First-principles data

When the (11-20) surface of InAl3PAs3 [P3m1] (10.1 Å film) is calculated with HISS, the calculated direct gap Eg,dir is 2.415 eV.
When Mo substituting for Ta in Ta2Pt9In [P4/mmm] (1 in 4) is calculated with PET-OMat-S (machine-learned potential), the energy of substitution is 2.08 eV.
We ran LDA on CuIrBa2 [R3m, rhombohedral] and found that its N(E) within ~0.4 eV of EF is 0.624 states/eV per atom.
When the Cu2CaGe(10-10) surface [P63/mmc, hexagonal] (7.1 Å slab) is calculated with r2SCAN+SOC (remark: doubtful), the E_vac − EF is 3.35 eV.
When the Ag5Pt7(100) surface [P2/m, monoclinic] (17.8 Å slab) is calculated with r2SCAN, the E_vac − EF is 5.18 eV.
When silicon incorporated on the nitrogen sublattice (next to 1 Al, 4 Sc and 1 Y) in AlSc2YN4 [Cmmm, orthorhombic] (site fraction 1/16) is calculated with LDA (remark: doubtful: it includes the strain energy of another functional's geometry), the energy of substitution is 7.24 eV.
When Co3AlMo2Ti6 [Cmmm, orthorhombic] is calculated with optPBE-vdW (remark: doubtful: it includes the strain energy of another functional's geometry), the heat of formation is -0.30 eV atom⁻¹.
When the VNbC(100) surface [Pnma, orthorhombic] (15.7 Å slab) is calculated with vdW-DF3-opt2 (remark: doubtful: it includes the strain energy of another functional's geometry), the E_surf is 3.43 J/m^2.
We ran rVV10 on silver incorporated on the palladium sublattice in delta-Al3Pd2 [P-3m1, trigonal] (site fraction 1/18) (remark: doubtful: it includes the strain energy of another functional's geometry) and found that its energy of substitution is 1.74 eV.
When tantalum incorporated on the hafnium sublattice in Al3Pd4Hf [R-3m, rhombohedral] (site fraction 1/4) is calculated with HSE06, the N(E) within ~0.4 eV of EF is 0.352 states/eV per atom.
We ran r2SCAN on a sheet of AuCoF6 [P-1] (3 layers) and found that its maximum local spin moment is 3.034 Bohr magnetons.
We ran r2SCAN on antimony incorporated on the tin sublattice (site 1 of 4) in ordered Sn0.25Si0.25Ge0.5 [P3m1, trigonal] (site fraction 1/12) and found that its energy of substitution is 0.72 eV.
We ran r2SCAN+D3(BJ)-ATM on a neutral antimony antisite on the tellurium site (site 3 of 8) in Bi2Sb4SeTe8 [P3m1, trigonal] (45-atom supercell, referenced to the pure elements) and found that its defect formation enthalpy ΔHf is 1.06 eV.
When the neutral manganese vacancy (site 1 of 3) in Pt2CoFe6Mn3 [Pmm2, orthorhombic] (48-atom supercell, referenced to the pure elements) is calculated with r2SCAN (remark: doubtful: it includes the strain energy of another functional's geometry), the defect formation enthalpy ΔHf is 0.42 eV.
When the neutral indium vacancy (site 4 of 7) in ordered In0.875Ga0.125Se0.75S0.25 [P1, triclinic] (32-atom supercell, referenced to the pure elements) is calculated with HSE06+D3(BJ) (remark: doubtful: it includes the strain energy of another functional's geometry), the defect formation enthalpy ΔHf is 3.03 eV.
When the Ir2Fe(11-20) surface [P-3m1, trigonal] (6.7 Å slab) is calculated with HSE06, the net magnetization is 1.40 μ_B/atom.